Within HSE, N<sub>6</sub>Zn (C2) ((010) in-plane biaxial strain of +0.8%) (remark: doubtful) is found to have an electron effective mass of 1.49 m_e.
Au<sub>3</sub>C<sub>6</sub>CoN<sub>6</sub> (P-31m) was studied in GGA-PBEsol (remark: doubtful: two programs disagree under PBEsol), where its electron effective mass equals 1.49 m_e.
Ga<sub>2</sub>S<sub>2</sub>Te (I4<sub>1</sub>md) (under uniaxial strain of -0.5% in the [100] direction) was studied in GGA-PBEsol (remark: doubtful), where its electron effective mass equals 0.37 m_e.
Mg2HgZnTe4 (Cm) was studied in LDA, where its electron effective mass equals 0.09 m_e.
Within HSE, InAlTe2 (I-42d) is found to have an electron effective mass of 0.34 m_e.
Within LDA, C32H34N2O2S2 (P-1) (at 1.5 GPa) (remark: doubtful) is found to have an electron effective mass of 1.60 m_e.
KPb<sub>2</sub>Rb<sub>3</sub>Zn<sub>2</sub> (Pm) was studied in GGA-PBEsol (remark: doubtful: the gap is so narrow that the bands may be inverted), where its electron effective mass equals 0.15 m_e.
N (elemental nitrogen) (P6<sub>3</sub>/mmc) ((0001) in-plane biaxial strain of +1%) was studied in TASK (remark: doubtful: the differences between the cells may be largely numerical noise or rounding), where its electron effective mass equals 2.41 m_e.
Within TASK, Ca3LuNP2 (Immm) is found to have an electron effective mass of 0.30 m_e.
Within HSE06+D3, AsCl<sub>5</sub> (arsenic(V) chloride) (C2/m) is found to have an electron effective mass of 0.59 m_e.
Hf2SiGeO8 (Cmmm) was studied in r²SCAN, where its electron effective mass equals 0.44 m_e.
Ga<sub>2</sub>O<sub>7</sub>Si<sub>2</sub> (C2/m) was studied in LDA, where its electron effective mass equals 0.38 m_e.
C<sub>5</sub>H<sub>10</sub>N<sub>2</sub>Se<sub>2</sub> (C2/c) was studied in LDA, where its electron effective mass equals 2.59 m_e.
vacancy-ordered double perovskite Rb2SeBr6 (Fm-3m) (at 2 GPa) was studied in PBEsol+D3, where its electron effective mass equals 0.30 m_e.
Within r²SCAN, As<sub>3</sub>LiO<sub>8</sub> (C2/m) ((001) in-plane biaxial strain of -1.5%) is found to have an electron effective mass of 0.54 m_e.
Within HLE17, 6H-carborundum (P6<sub>3</sub>mc) (remark: doubtful: the k-points may have missed a band edge, or a crossing of bands) is found to have an electron effective mass of 0.65 m_e. In the lab, it shows an electron mass of 0.61 m_e (6H).
Within HSE, Mg2Zn5S7 (R3m) is found to have an electron effective mass of 0.22 m_e.
AgBC<sub>4</sub>N<sub>4</sub> (silver tetracyanoborate) (P-43m) (under uniaxial strain of +0.8% in the [001] direction) was studied in LDA, where its electron effective mass equals 2.94 m_e.
Within HSE06+D3, C<sub>4</sub>H<sub>6</sub>O<sub>2</sub>Se<sub>2</sub> (P-1) (remark: doubtful) is found to have an electron effective mass of 4.62 m_e.
Within HSE, Ag<sub>2</sub>Cl<sub>6</sub>KP (R3) ((0001) in-plane biaxial strain of +2%) is found to have an electron effective mass of 0.93 m_e.
Within GGA-PBEsol, AgC2N3 (Pnma) (remark: doubtful) is found to have an electron effective mass of 0.68 m_e.
Within HSE, Ag<sub>5</sub>ClTe<sub>2</sub> (C2/m) (constrained to the Ag<sub>5</sub>Se<sub>2</sub>Cl lattice) is found to have an electron effective mass of 0.25 m_e.
Al<sub>3</sub>In<sub>2</sub>P<sub>5</sub> (R3m) ((10-10) in-plane biaxial strain of +0.75%) was studied in GGA-PBEsol, where its electron effective mass equals 0.36 m_e.
Within mTASK, K2SiAsP (Ima2) is found to have an electron effective mass of 1.34 m_e.